Within r2SCAN meta-GGA, Sc-site Au in ordered Sc0.125Al0.875N (space group #8) (alloy with an ordered atomic arrangement) is found to have a shortest Au–N bond length, q = -2 of 2.16 angstrom and a distance of the Au atom from the lattice site, charge -2 of 0.36 angstrom.